{"formula": "Nb₂CoCuSn₂", "sg": "P3m1, no. 156", "xc": "PET-OMat-S (machine-learned potential)", "formation enthalpy [eV per atom]": -0.1}